| Compound | Space group | System | Theory | Calculated band gap [eV] |
|---|---|---|---|---|
| AlMgSr | P4/nmm, tetragonal | - | HSE06 | 0.00 |
| C4MoTaV2 | R3m, rhombohedral | - | HISS | 0.00 |
| AlBGaP3 | P3m1, trigonal | (0001)-plane biaxial strain: +1.5%, cell clamped out of plane | DSH | 1.75 |
| Hf2Mo3VC6 | P3m1 | - | AM05 | 0.00 |